According to B3LYP-D4/C-PCM, TS3 of aqueous Ta-O bond cleavage in TaO(OH)₂-OTaO(OH)₂ (a Ta₂O₅ cluster model) by HF₂⁻ with NH₄⁺ (3 further explicit waters, etchant at 1 mol/L, its parts already together, a path on which the metal first binds the new group; at this point: 2 H transfers) has a Ta-O distance (bond to the leaving group) of 1.997 Å and a magnitude of the imaginary frequency of 750 cm-1.
At the ωB97X-D3(BJ) level, the gas-phase reaction of TaI₅ with CH₃CH(CH₃)OH to form Ta(CH₃CH(CH₃)O)I4 by proton transfer and HI elimination shows a Ta-O distance (new bond in the first product) of 1.83 Å, a Ta-O Mayer bond order (new bond in the first product) of 1.31, a Hirshfeld charge on the Ta in the first product of 0.44 e, a H-I distance (new bond in the second product) of 1.61 Å and a H-I Mayer bond order (new bond in the second product) of 0.99.